formula  symmetry  case  theory  remark  result  experimental value
antiferrodistortive TiSrO$_3$  -  rhenium-on-strontium substitution (ReSr), 1/8 substitution  SevenNet-l3i5 (machine-learned potential)  -  ΔE$_{sub}$ 9.72 eV  -
BiBa$_2$  I4/mmm  (100) slab, 10.4 Å thick layer  r2SCAN  -  E$_{surf}$ 0.38 J/m^2  -
ordered NbW$_{0.5}$Mo$_{1.5}$  Cmmm  (010) slab, 20.2 Å thick layer  PBEsol  doubtful  DOS near E$_F$ (about ±0.2 eV) 0.600 states/eV per atom  -
Al$_2$ZnNi$_2$  P$\bar{3}$m1  neutral nickel vacancy (VNi), 30-atom host supercell  AM05  -  DOS near E$_F$ (about ±0.4 eV) 0.421 states/eV per atom  -
YWN3  Ama2  (010) surface, 7.2 Å film  vdW-DF-C09  -  computed min. direct gap 1.951 eV  -
FeAs4  C2/m  (010) surface, 11.2 Å film  PBEsol  -  E$_{surf}$ 1.20 J/m^2  -
NaAlPb2O6  R3  neutral Al-on-Pb antisite (site 2 of 2), 40-atom cell  LDA  -  total spin magnetic moment of the cell 1 μ_B; maximum site-projected spin moment 0.206 μ_B  -
SrAs$_2$O$_6$  P6$_3$/mcm  -  MS-PBEl  doubtful: it includes the strain energy of another functional's geometry  heat of formation -1.74 eV/atom  -
ordered Cs$_{0.4}$Li$_{0.6}$I  C2/m  (010) slab, 7.0 Å thick layer  PBEsol  -  E$_{surf}$ 0.16 J/m^2  -
PtY$_8$Ge$_3$Te$_4$  R$\bar{3}$m  lanthanum-on-yttrium substitution (LaY) (next to 3 Ge and 3 Te), 1/16 substitution  r2SCAN  -  ΔE$_{sub}$ 0.02 eV  -
ZnPS3  -  sheet  LDA  -  computed maximum gap around the Fermi energy 2.892 eV; computed E$_{gap}$ (HOMO-LUMO) 2.892 eV  -
Ti2ZrMoTe8  P2/m  sheet, 1 layer  HSE06  not the ground state  computed band gap E$_g$ 0.00 eV  -
Zn$_2$CuTa  P4mm  -  HSE06  doubtful: it includes the strain energy of another functional's geometry  heat of formation -0.02 eV/atom  -
Ti4IrRh  P4/mmm  -  LDA  -  DOS near E$_F$ (about ±0.2 eV) 0.445 states/eV per atom  -
Sn$_2$Si$_5$  C2/m  bismuth-on-silicon substitution (BiSi) (site 2 of 5), 1/30 substitution  r2SCAN+rVV10  doubtful  total spin magnetic moment of the cell 0.250 μ_B; maximum site-projected spin moment 0.028 μ_B  -
Al2GeO5  Cmcm  (001) surface, 14.2 Å film  PBEsol  -  electron affinity χ 4.75 eV  -
Co$_3$Nb  -  (0001) surface slab, thickness of about 14 Å, with substitution of the outermost Co by Ir  vdW-DF2  -  DOS near E$_F$ (about ±0.2 eV) 0.996 states/eV per atom  -
Co$_6$Fe$_5$Si  Immm  -  GAM  -  DOS near E$_F$ (about ±0.4 eV) 0.572 states/eV per atom; near-E$_F$ spin polarization -48.82 %; maximum site-projected spin moment 3.009 μ_B  -
InBiS$_3$  Pnma  (001) slab, 6.5 Å thick layer  r2SCAN  -  electron affinity χ 3.98 eV  -
theta-TaN  -  sodium-on-tantalum substitution (NaTa), 1/18 substitution  SevenNet-l3i5 (machine-learned potential)  -  ΔE$_{sub}$ 2.20 eV  -
Cu$_2$O  P4$_3$2$_1$2  (101) slab, 10.5 Å thick layer  vdW-DF2  doubtful: the cells may differ in a second way, such as a distortion that only some of them made, so their differences needn't come from the stated change  electron affinity χ 5.11 eV  Cu2O (Pn-3m): electron affinity = 3.1 eV (approximate value)
PdTiMg  P4/nmm  -  r2SCAN  -  DOS near E$_F$ (about ±0.4 eV) 0.573 states/eV per atom  -
Cd$_2$CaCs$_2$S$_4$  C2/m  -  r2SCAN+D3(BJ)  -  electron band mass 0.31 mₑ  -
Ni$_4$Pt$_3$Fe$_6$Mn  P4mm  cobalt-on-iron substitution (CoFe) (site 4 of 6), x_Co = 8.33%  PBEsol  -  DOS near E$_F$ (about ±0.4 eV) 0.885 states/eV per atom; near-E$_F$ spin polarization -34.94 %; total spin magnetic moment of the cell 45.87 μ_B; maximum site-projected spin moment 3.244 μ_B  -
ordered W$_{0.5}$Mo$_{0.5}$  Fd$\bar{3}$m  (111) slab, 14.5 Å thick layer  TM  -  work function 4.24 eV  -
Nb6MoMn  Cmmm  -  PBEsol  -  DOS near E$_F$ (about ±0.4 eV) 0.891 states/eV per atom  -
ScCs$_2$Cl$_5$  P4/mmm  -  ωB97X  -  computed maximum gap around the Fermi energy 10.16 eV; computed E$_{gap}$ (HOMO-LUMO) 10.16 eV  -
Sn$_4$RhLa$_2$  Amm2  -  BEEF-vdW  -  computed band gap E$_g$ 0.00 eV  -
Ga$_2$Mn$_2$Sc$_2$C  C2/m  -  PBEsol  -  heat of formation -0.51 eV/atom  -
SnIn$_4$Ag$_3$  P3m1  -  TASK  doubtful  DOS near E$_F$ (about ±0.4 eV) 0.327 states/eV per atom  -
ZrScP$_2$  P4/mmm  (110) slab, 10.5 Å thick layer  r2SCAN  -  DOS near E$_F$ (about ±0.2 eV) 0.269 states/eV per atom  -
wurtzite-stannite Cu$_2$MgSiSe$_4$  -  antimony-on-silicon substitution (SbSi), 1/4 substitution  HSE06  -  ΔE$_{sub}$ 1.93 eV  -